DFT results

Formula, Symmetry, System, Theory, Result
(010) NbZr5C6 surface, C2/m, 14.7 Å film, r2SCAN meta-GGA, ⟨d_NN⟩ 2.249 Å; film thickness measured between the outermost atomic centers 12.95 Å; shortest nearest-neighbor distance 2.117 Å
(110) Co3Rh surface, P4/mmm, 7.2 Å film, GGA-PBEsol, ⟨d_NN⟩ 2.390 Å; film thickness measured between the outermost atomic centers 5.596 Å; shortest nearest-neighbor distance 2.335 Å
(11-20) Sn2Au2LaBa surface, P-3m1, 7.2 Å film, r2SCAN meta-GGA, ⟨d_NN⟩ 2.944 Å; film thickness measured between the outermost atomic centers 5.357 Å; shortest nearest-neighbor distance 2.731 Å
(11-20) Ga2VNb3C2 surface, P3m1, 7.7 Å film, r2SCAN meta-GGA, ⟨d_NN⟩ 2.219 Å; film thickness measured between the outermost atomic centers 6.256 Å; shortest nearest-neighbor distance 1.922 Å
ZrCo4Ge6, I-42m, "(001) surface, 12.8 Å film", r2SCAN meta-GGA, ⟨d_NN⟩ 2.342 Å; film thickness measured between the outermost atomic centers 12.33 Å; shortest nearest-neighbor distance 2.228 Å
(0001) Bi8AuNi3 surface, R-3, 3.7 Å film, r2SCAN meta-GGA, ⟨d_NN⟩ 2.817 Å; film thickness measured between the outermost atomic centers 2.162 Å; shortest nearest-neighbor distance 2.760 Å
Ta2WN3, P-6m2, "(11-20) surface, 7.3 Å film", r2SCAN meta-GGA, ⟨d_NN⟩ 2.121 Å; film thickness measured between the outermost atomic centers 5.691 Å; shortest nearest-neighbor distance 2.032 Å
GaNi2La, -, "(10-10) thin film, about 11 Å thick (on the ordered crystal's own axes), with Y for the outermost La", GGA-PBEsol, ⟨d_NN⟩ 2.485 Å; z_max − z_min of the atomic positions 9.205 Å; minimum distance d_min from a substitution site to any atom in the rest of the slab 2.736 Å
barium metatantalate (BaTa2O6), C2/m, "(110) facet, 14.3 Å film", HSE06 hybrid DFT, ⟨d_NN⟩ 1.950 Å; film thickness measured between the outermost atomic centers 13.34 Å; shortest nearest-neighbor distance 1.790 Å
InSn2Se4, I-42d, "(110) surface, 7.0 Å film", r2SCAN meta-GGA, ⟨d_NN⟩ 2.690 Å; film thickness measured between the outermost atomic centers 5.828 Å; shortest nearest-neighbor distance 2.654 Å
Y2CuGa, P4/mmm, "(110) surface, 9.7 Å film", r2SCAN meta-GGA, ⟨d_NN⟩ 2.874 Å; film thickness measured between the outermost atomic centers 7.473 Å; shortest nearest-neighbor distance 2.778 Å
(010) Sr6GeN2 surface, C2/m, 10.5 Å film, r2SCAN meta-GGA, ⟨d_NN⟩ 2.571 Å; film thickness measured between the outermost atomic centers 8.275 Å; shortest nearest-neighbor distance 2.394 Å